DFT results

Ti2ZrHfN2 [No. 4], 2/2 superlattice / PBE / E_f: -1.22 eV atom⁻¹
Al2YLaO6 [No. 155], 1/1 superlattice / BLYP / E_f: -3.48 eV atom⁻¹
Co4Fe2ZnAl [No. 123], 1/1 superlattice / SevenNet-0 (machine-learned potential) / E_f: -0.17 eV atom⁻¹
Ni2BaAs2 [No. 12] / PET-OMat-S (machine-learned potential) / E_f: -0.64 eV atom⁻¹
GaAlIn2Sc2N6 [No. 8], 1/1 superlattice / r2SCAN (remark: doubtful: it includes the strain energy of another functional's geometry) / E_f: -1.01 eV atom⁻¹
VTaHf2Li4 [No. 25], 1/1 superlattice / PET-OMAD-S (machine-learned potential) / E_f: 0.42 eV atom⁻¹
Zn2Cu2YCeP4 [No. 6], 1/1 superlattice / LDA (remark: doubtful: it includes the strain energy of another functional's geometry) / E_f: -0.75 eV atom⁻¹
CoPdSi2 [No. 59] / optB88-vdW / E_f: -0.29 eV atom⁻¹